First-principles data

| compound | symmetry | case | theory | result |
|---|---|---|---|---|
| thorium digermanide | #141 | -2.25% biaxial strain parallel to (001) | DFT-r2SCAN | mean atomic volume 22.5 Å³/atom |
| PbCdO2 | P4/mmm | - | DFT-r2SCAN | mean atomic volume 15.5 Å³/atom |
| BiTe3 | R3m | - | DFT-r2SCAN | near-Fermi-level density of states (DOS, window half-width ≈ 0.2 eV) 0.642 states/eV per atom; Fermi-surface average of vF 7.610 10⁵ m/s |
| La4CuInO8 | #12 | - | r²SCANh | calculated minimum direct band gap 1.239 eV |